Simulation summary

With r2SCAN, we obtain for the (110) surface of Nb5Cr4Fe intermetallic [P4/mmm] (4.3 Å film) a ⟨d_NN⟩ of 2.556 Å, a z_max − z_min of the slab's atomic positions of 2.386 Å and a shortest interatomic distance of 2.517 Å.
With PBEsol, we obtain for the magnesium lead sulfide MgPbS2 [C2/m] a polycrystalline transverse sound velocity of 2.492 km/s and a Debye temperature (elastic) of 296.6 K.
With r2SCAN+rVV10, we obtain for Ir substituting for Cd in ilmenite CdSnO3 [R-3] (1 in 8) a substitution energy of 4.09 eV.
Calculations on V_N⁰ (site 6 of 7) in Ga3Al5N7As [Cm] (32-atom cell) with HISS yield an electronic density of states near the Fermi level (within about 0.4 eV) of 0.062 states/eV per atom.
Calculations on Sc6SiSe5 [C2/m] with r2SCAN yield a computed energy gap of 0.00 eV.
With PBEsol, we obtain for the (10-10) surface of La3IrPd2Sn3 intermetallic [P-62m] (13.1 Å film) an electronic density of states near the Fermi level (within about 0.2 eV) of 0.529 states/eV per atom.
With mBJ, we obtain for Mn_Pb in lead selenide PbSe2 [I4/mcm] (1 in 8) a total spin moment per cell of 5 μB and a largest on-site spin moment of 4.320 μB.
Calculations on DySI [Pmmn] with HLE17 (remark: not the ground state; doubtful) yield a computed energy gap of 0.00 eV.
Calculations on a (010) slab of Zr3Pt3ZnAl2 intermetallic (about 12 Å thick ({10-10} on the underlying hexagonal axes), with Cu for the outermost Pt) with HSE06 yield a WF of 3.69 eV.
Calculations on the hafnium titanium sulfide HfTi7S8 [P-6m2] with PBEsol yield a mean atomic volume of 14.6 A^3/atom.
With r2SCAN, we obtain for the (110) surface of V2NiCu [P4/mmm] (3.5 Å film) an electronic density of states near the Fermi level (within about 0.2 eV) of 1.559 states/eV per atom.
With r2SCAN+rVV10, we obtain for Ba2PoMnO6 [Fm-3m] (remark: not the ground state; doubtful: it includes the strain energy of another functional's geometry) an enthalpy of formation of -2.35 eV per atom.
With rVV10, we obtain for a 2D sheet of Zr2Se3Te [Cm] (2 layers) a WF of 5.18 eV.
With r2SCAN+rVV10, we obtain for Rh substituting for Hf in HfO2 [P42/nmc] (1 in 8) (remark: doubtful: it includes the strain energy of another functional's geometry) a substitution energy of 10.32 eV.
With r2SCAN+rVV10, we obtain for the (001) surface of Mn2Zn5 intermetallic [C2/c] (10.2 Å film) (remark: not the ground state; doubtful: it includes the strain energy of another functional's geometry) a surface energy of 1.63 J/m2.
Calculations on the (110) surface of Mg4La2AuAg intermetallic [Amm2] (9.9 Å film) with r2SCAN+SOC (remark: doubtful: it includes the strain energy of another functional's geometry) yield a surface energy of 1.14 J/m2.
Calculations on Ti_Sc in ScHfIr2 intermetallic [P4/mmm] (1 in 8) with PBEsol yield an electronic density of states near the Fermi level (within about 0.4 eV) of 0.608 states/eV per atom.
Calculations on W_V in niobium vanadium sulfide NbVS5 [P2_1/m] (1 in 4) with rVV10 yield a substitution energy of 0.65 eV.
With HSE06, we obtain for Ga3AlP3As [Pmm2] a computed widest DOS gap near the Fermi level E_F of 2.070 eV and a computed E_LUMO − E_HOMO of 2.070 eV.
Calculations on a sheet of YBiO2I2 [P4mm] (3 layers) with BEEF-vdW (remark: doubtful) yield a conduction band minimum below the vacuum level of 4.95 eV.
Calculations on Zn_P in Pu4As3P [Pm-3m] (1 in 4) with optPBE-vdW yield a substitution energy of 2.81 eV.
With r2SCAN, we obtain for the (110) surface of MgIr2In [Fm-3m] (8.9 Å film) a surface energy of 1.82 J/m2.
With HSE06, we obtain for the (100) surface of Pd2CuAl intermetallic [I4/mmm] (12.0 Å film) (remark: doubtful: it includes the strain energy of another functional's geometry) a surface energy of 1.56 J/m2.
Calculations on In_Cd (site 2 of 5) in Cd5ZnS5Te [Cm] (20% In) with r2SCAN yield a lattice constant a of 15.38 Å, a length of lattice vector b of 4.305 Å, a length of lattice vector c of 10.01 Å, an avg. dopant–NN distance (4 neighbors) of 2.669 Å and a ΔV/V (per-atom volumes) of 2.945 %.
With HSE06, we obtain for the (100) surface of Pd2Ni intermetallic [I4/mmm] (4.1 Å film) a computed energy gap of 0.00 eV.
With HSE06, we obtain for the vanadium cobalt selenide VCo3Se4 [P-43m] a computed E_LUMO − E_HOMO of 0.056 eV.
With r2SCAN+rVV10, we obtain for TiZnIn2 intermetallic [P4/mmm] an electronic density of states near the Fermi level (within about 0.4 eV) of 0.346 states/eV per atom.
Calculations on the vanadium platinum selenide VPt3Se8 [P2/m] with rVV10 yield a lattice constant a of 6.564 Å, a length of lattice vector b of 3.752 Å and a length of lattice vector c of 10.63 Å.
Calculations on AgZnGa intermetallic [P3m1] with PET-OMat-S (machine-learned potential) yield a mean atomic volume of 17.0 A^3/atom.
Calculations on Bi_S (next to 1 S) in barium palladium sulfide BaPd2S4 [P2_1/m] (1 in 16) with GAM yield a total spin moment per cell of 1 μB and a largest on-site spin moment of 0.322 μB.
Calculations on Ni_Cu in copper indium telluride CuInTe2 [I-42d] (1 in 10) with LDA (remark: doubtful: it includes the strain energy of another functional's geometry) yield a substitution energy of 0.58 eV.
Calculations on Si5CGe4 [P1] with HSE06 yield an electronic density of states near the Fermi level (within about 0.4 eV) of 0.022 states/eV per atom.